Calculated properties

[PET-OMAD-S (machine-learned potential)] ZrSn3S6Te2 (Cm), +3.6% biaxial strain in the (001) plane: V/N = 26.9 Å³ per atom
[PBE] CuIn₂AsS₂ (I4̄m2, No. 119): V/N = 24.3 Å³ per atom